SOGGA predicts that sodium copper trifluoride(001) [Pnma] (thickness t = 5.4 Å) (remark: doubtful) has a workfunction of 5.58 eV.

hybrid DFT (HSE06) predicts that a neutral Zn vacancy (site 3 of 4) in AgCu4Zn8 [C2/m] (26-atom cell) has a D(E) averaged from about 0.4 eV below to about 0.4 eV above E_F of 0.228 states/eV per atom.

DFT-PBEsol gives cobalt incorporated on the nickel sublattice (CoNi) (next to 3 Ge and 3 Si) in ordered PtNiGe₁.₂₅Si₀.₇₅ [Cm] (1 in every 8 substituted) a substitutional energy of -0.13 eV.

PBEsol+D3(BJ) predicts that ordered BaCd₀.₅Zn₀.₅OS [P3m1] has a computed VBM–CBM gap of 2.10 eV.

DFT (r2SCAN) predicts that lithium incorporated on the copper sublattice (LiCu) in CuFeCoGe₂ [P2/c] (1 in every 6 substituted) has a D(E) averaged from about 0.4 eV below to about 0.4 eV above E_F of 0.555 states/eV per atom.

DFT (LDA) gives ordered Cd₀.₂₅Hg₀.₂₅Zn₀.₅Te [I4̄] an electron effective mass m* of 0.05 m_0.

optB88-vdW predicts that NbWMoS₆ [P3m1] has a D(E) averaged from about 0.4 eV below to about 0.4 eV above E_F of 0.259 states/eV per atom.

DFT (r2SCAN) predicts that arsenic incorporated on the copper sublattice (AsCu) in Cu₂CdSiSe₄ [Pmn2₁] (1 in every 8 substituted) has a substitutional energy of 2.35 eV.